formula  symmetry  system  theory  remark  shortest distance from Cd to its first shell of neighbours [Å]  longest distance from Cd to its first shell of neighbours [Å]
UCd2O5  C2/c  +3% biaxial strain in the (001) plane, other dimensions held  r2SCAN meta-GGA  doubtful: two programs disagree under PBEsol  2.229  2.523